First-principles data

When KLiSn2Br6 (R3) is calculated with mTASK, the calculated band gap is 3.7 eV.
When rhombohedral AuNa₃Se₂ (R3̄c) is calculated with PET-OMat-S (machine-learned potential), the V/N is 27 Å3/atom.
When hexagonal InGd₂ (P6₃/mmc) is calculated with PBEsol (remark: without LO-TO splitting), the highest Γ-point phonon frequency is 139 cm-1.
We ran RS-DDH on monoclinic RuAsTe (P2₁/c) (+3.6% shear strain between [100] and [010]) and found that its calculated band gap is 1.3 eV.
We ran PET-MAD-S 1.6 (machine-learned potential) on K2AsF5 (I4mm) and found that its Voigt–Reuss–Hill shear modulus is 8.04 GPa, its E_Hill is 21.57 GPa, its elastic constant C11 is 38.33 GPa, its elastic constant C12 is 14.12 GPa, its elastic constant C13 is 16.50 GPa and its elastic constant C33 is 32.98 GPa.
When tetragonal Al₄YSr (I4̄m2) is calculated with r2SCAN, the V/N is 25 Å3/atom.
When Cu3Au-type Pt₃Mn (+0.8% biaxial strain in the (110) plane) is calculated with r2SCAN, the minimum optical phonon frequency ω_min at the Γ point (imaginary modes negative) is 115.0 cm-1.
When rhombohedral CoFe₅Te₆ (R3̄) is calculated with HSE06, the magnetic moment is 1.4 μB per atom.
When Ba4Ge3O10 (I4/mmm) (-1.5% uniaxial strain along [110]) is calculated with r2SCAN, the minimum optical phonon frequency ω_min at the Γ point (imaginary modes negative) is 65.50 cm-1.
When tetragonal RuNiSrGe₂ (I4̄m2) (+3% biaxial strain in the (001) plane, other dimensions held) is calculated with rMS-RPBEl, the DOS near EF (about ±0.2 eV) is 0.468 states/eV per atom, the strain energy per atom is 19.91 meV/atom and the average in-plane stress (tensile positive) is 5.537 GPa.
We ran WC on monoclinic BiAg₃Se₄ (C2/m) and found that its calculated band gap is 0.0 eV.
We ran r2SCAN on orthorhombic GaZnAuTi (Pmmm) and found that its minimum optical phonon frequency ω_min at the Γ point (imaginary modes negative) is 91.29 cm-1.